Computed values

FeMnBr4, nanosheet, at the lattice parameters of MnFeCl4 / DFT (PBEsol) / total magnetic moment per atom: 1.5 μB/atom
TiMg2SiO6 (space group R3) / hybrid DFT (HSE06) / calculated band gap: 5.1 eV